Compound & Space group & Case & Theory & Surface energy [J/m2] \\
\hline
Au₄SrZn₆(303̄1) slab & P6̄m2, hexagonal & - & r²SCAN & 0.89 \\
CaPbSr(101) slab & Pnma, orthorhombic & - & r²SCAN & 0.66 \\
Bi₃BrSe₄(100) slab & C2/m, monoclinic & - & r²SCAN+rVV10 & 0.28 \\
Ir5In2Sn5 & I4mm & (312) surface & r²SCAN & 1.28 \\
Gd₂O₅Re(111) slab & P4/n, tetragonal & - & r²SCAN & 1.05 \\
Fe₇Ge(112) slab & I4/mmm, tetragonal & - & r²SCAN & 2.10 \\
Se₃Sr₄Te(112̄3) slab & R3m, rhombohedral & - & r²SCAN+rVV10 & 0.52 \\
GdSbTe₃(0001) slab & R3m, rhombohedral & - & r²SCAN & 0.07 \\
Co₂Fe₈Si(310) slab & C2/m, monoclinic & - & r²SCAN & 2.58 \\
B₄MnTi₃(013) slab & Pmmm, orthorhombic & - & r²SCAN & 2.90 \\
Sc5CO5 & C2/m & (001) surface & r²SCAN & 1.44 \\
Ba₃P₆Si₄(010) slab & P2₁/m, monoclinic & - & r²SCAN+rVV10 & 0.93 \\
AsAuSr(112̄4) slab & P6₃/mmc, hexagonal & - & r²SCAN & 0.70 \\
ω-B₂W(202̄3) slab & - & - & r²SCAN & 2.54 \\
Ni₃S₈Ta₂(010) slab & Pbam, orthorhombic & without spin polarization & r²SCAN & 0.28 \\
Ti3Si & P42/n & (100) surface & PBEsol & 2.24 \\
HfZr3N2 & P-3m1 & (10-12) surface & r²SCAN & 2.10 \\
GeInTe₃(101̄7) slab & R3̄, rhombohedral & - & r²SCAN & 0.13 \\
ScHfSn & P4/nmm & (001) surface & r²SCAN & 0.79 \\
CaCuIn2 & Cmcm & (170) surface & PBEsol & 0.83 \\
BaCu₂KTe₄(118) slab & I4mm, tetragonal & - & r²SCAN+rVV10 & 0.46 \\
N₂OZr₆(102) slab & Pnnm, orthorhombic & - & r²SCAN & 2.02 \\
NaRb₃Te₂(101) slab & Pmn2₁, orthorhombic & - & r²SCAN & 0.22 \\
B₂C₂La(102) slab & P4/mbm, tetragonal & - & PBEsol & 1.80 \\
luzonite-type InGa3P4 & P-43m & (210) surface & r²SCAN & 1.05 \\
AlIn₃Sb₄(111) slab & P4̄3m, cubic & - & r²SCAN+rVV10 & 0.49 \\
Mn₃Sn₂(001) slab & Pnma, orthorhombic & - & r²SCAN & 0.95 \\
N₆YZr₄(001) slab & Cmcm, orthorhombic & - & r²SCAN & 1.78 \\
HfIr3 & Pm-3m & (221) surface & r²SCAN & 2.93 \\
Mg₂O₄Si(202̄1) slab & P3̄m1, trigonal & - & r²SCAN & 1.59 \\
ZrVO4 & I41/a & (114) surface & r²SCAN & 1.13 \\
SbScTe(001) slab & Pnma, orthorhombic & - & r²SCAN+rVV10 & 0.67 \\